First-principles data

| compound | space group | system | method | remark | result |
|---|---|---|---|---|---|
| Ta2Ca2O7 | C2/m | point defect Ta_i | r2SCAN with HSE06 band edges | - | (2+/+) level relative to the valence band maximum 3.96 eV; (2+/+) level's depth below the conduction band minimum 2.29 eV; (+/0) level relative to the valence band maximum 4.25 eV; (+/0) level's depth below the conduction band minimum 2.00 eV |
| Cu2CdSiS4 | Pmn21 | Ni on Cu's site | r2SCAN with HSE06 band edges | - | (+/0) level relative to the valence band maximum 0.82 eV; (+/0) level's depth below the conduction band minimum 1.51 eV; (0/-) level relative to the valence band maximum 1.99 eV; (0/-) level's depth below the conduction band minimum 0.34 eV |
| AgIn(SO4)2 | C2/m | Ag on In's site | DD-RSH-CAM | further charges may be stable | (-/2-) level relative to the valence band maximum 3.58 eV; (-/2-) level's depth below the conduction band minimum 3.51 eV |
| rhombohedral ZrCoF6 | R-3 | single Co ↔ Zr site swap, charge: 0 | r2SCAN+U | - | antisite pair formation energy (nearby sites) 2.55 eV |
| AgC2S2O6F6 | P-1 | - | r2SCAN+rVV10 | - | total magnetic moment per atom 0.0 μ_B/atom |
| Al2CuAgS4 | I-42m | point defect V_S | DD-RSH-CAM | - | (2+/0) level relative to the valence band maximum 0.83 eV; (2+/0) level's depth below the conduction band minimum 2.46 eV; (0/-) level relative to the valence band maximum 2.35 eV; (0/-) level's depth below the conduction band minimum 0.94 eV; (-/2-) level relative to the valence band maximum 2.97 eV; (-/2-) level's depth below the conduction band minimum 0.32 eV |
| CdCuAgSiS4 | I-4 | vanadium-for-Cu substitution | DFT-HSE06 | - | (2+/+) level relative to the valence band maximum 0.32 eV; (2+/+) level's depth below the conduction band minimum 1.79 eV; (+/0) level relative to the valence band maximum 2.11 eV; (+/0) level's depth below the conduction band minimum 0.00 eV |
| rock-salt NaCl | - | Na vacancy (V_Na) diffusion, q = -1 | DFT-r2SCAN | - | hopping barrier ΔE_m for the shortest site-to-site jump (3.97 Å) 0.67 eV |
| Sc5SiTe4 | I4/m | - | DFT-r2SCAN | - | formation energy -1.2 eV atom⁻¹ |
| RuMg2LiH7 | P6_3/mmc | point defect Mg_Ru | r2SCAN with HSE06 band edges | - | (2+/0) level relative to the valence band maximum 2.75 eV; (2+/0) level's depth below the conduction band minimum 1.80 eV |
| Zn2CoLa | Cmcm | (010) facet, top layer La, then 2 Zn | DFT-r2SCAN | - | isotropic surface stress f (tensile positive) 0.5 N/m |
| HgTe | F-43m | dilute limit of Ge doping | r2SCAN+rVV10 | it replaces Hg; with a chemical potential of -0.32 eV for the replaced atom | ΔH_sol (elemental solute reference) 0.82 eV |
| IrRhY | Imma | (101) facet, top layer a half-occupied layer of Ir, then Y | DFT-r2SCAN | - | surface energy per unit area 2.1 J m⁻² |
| PdSrP | P6_3/mmc | point defect V_P^{0}, P-rich | DFT-r2SCAN | - | defect formation enthalpy ΔH_f 2.7 eV |
| Cu2CdSnTe3Se | I-42m | random alloy | r2SCAN+rVV10 | - | formation energy -0.3 eV atom⁻¹ |
| MgSiAsP | Cc | point defect V_Mg | DFT-HSE06 | further charges may be stable | (-/2-) level relative to the valence band maximum 0.96 eV; (-/2-) level's depth below the conduction band minimum 0.91 eV |
| In0.375Ga0.625Se | P-6m2 | chemically disordered alloy | r2SCAN+rVV10 | - | volume 26 Å^3/atom |
| PdSnTe4 | P2/m | - | r2SCAN+rVV10 | - | d_min (interlayer, atom to atom) 3.27 Å |
| Ti3C2O | C2/m | - | DFT-r2SCAN | - | closest Ti–C contact distance 2.09 Å; closest Ti–O contact distance 2.19 Å |
| Ga2ZnO4 | Imma | point defect V_O^{0}, site 8h at 0 0.01 0.24, O-rich | DFT-r2SCAN | - | formation energy before relaxation 5.05 eV; total magnetic moment change ΔM 0.0 μB |
| SnBa2Te2S2 | P2_1/m | (001) facet, top layer Ba, then Te, from the bulk band edges | DFT-HSE06 | - | VBM depth below vacuum 3.8 eV |
| G-phase Al16Co7Ti6 | - | (100) facet, top layer 4 Al, then Ti4Co3 | DFT-r2SCAN | - | vacuum work function 4.0 eV |
| RbBSe3 | P2_1/c | point defect Cl_Se, site 4e at 0.04 0.69 0.86 | r2SCAN+rVV10 with HSE06 band edges | - | number of unpaired electrons in the +1 charge state 0.00; number of unpaired electrons in the 0 charge state 1; number of unpaired electrons in the -1 charge state 0.00 |
| NiSi | Pmmn | (010) facet, top layer a half-occupied layer of NiSi, then NiSi | DFT-r2SCAN | - | isotropic surface stress f (tensile positive) 0.7 N/m |
| Zn2TeS | Cm | Al on Zn's site, site 2a at 0 0 0, in the growth that favours it most | r2SCAN with HSE06 band edges | - | formation energy (E_F = E_g/2) 0.30 eV |
| Ni2Ag2AsO6 | C2/m | (13-1) facet, top layer O, then 2 O | DFT-r2SCAN | - | isotropic surface stress f (tensile positive) 1.4 N/m |
| w-AlN | - | N_i–B_Al pair | DFT-HSE06 | - | (3+/2+) level relative to the valence band maximum 0.38 eV; (3+/2+) level's depth below the conduction band minimum 5.22 eV; (2+/+) level relative to the valence band maximum 1.27 eV; (2+/+) level's depth below the conduction band minimum 4.33 eV; (+/0) level relative to the valence band maximum 1.63 eV; (+/0) level's depth below the conduction band minimum 3.97 eV |
| Ni3Ca2Ba2C5 | C2/m | (100) facet, top layer Ca, then C | DFT-r2SCAN | - | isotropic surface stress f (tensile positive) 1.1 N/m |
| CuAgY2O4 | P-6m2 | (0001) facet, top layer a half-occupied layer of Ag, then O, from the bulk band edges | DFT-r2SCAN | - | EA 1.4 eV |
| Sr(NO3)2 | Pa-3 | F on O's site | DD-RSH-CAM | - | (+/0) level relative to the valence band maximum 4.01 eV; (+/0) level's depth below the conduction band minimum 5.26 eV; (0/-) level relative to the valence band maximum 4.70 eV; (0/-) level's depth below the conduction band minimum 4.56 eV |
| monoclinic ZrO2 | - | O_i–Ti_Zr pair | DFT-HSE06 | - | association energy (> 0 is attractive) for E_F at midgap 0.28 eV; association energy (> 0 is attractive) for neutral pair from neutral constituents 0.04 eV |
| xenotime YPO4 | - | point defect Zr_Y, in the growth that favours it most | r2SCAN with HSE06 band edges | - | formation energy (E_F = E_g/2) 0.33 eV |